DFT results

Calculations on Co2TlSbO6 [No. 188] (NM calculation) with r2SCAN meta-GGA yield a computed minimum vertical gap between the valence and conduction bands of 1.90 eV.